DFT results

Within r2SCAN on HSE06 geometries, N on B's site next to O on N's site in h-BN (P63/mmc) (at the measured lattice, charge 0, spin 1/2, about Cs symmetry, nucleus: B with 1 O at 1.37 Å and 2 N at 1.43 to 1.45 Å, 2.9 Å from the atom with the most spin, mean of 2 alike) is found to have a ¹¹B quadrupolar coupling constant CQ of 3.69 MHz and a Voronoi atomic spin population ρ of 0.003 electrons.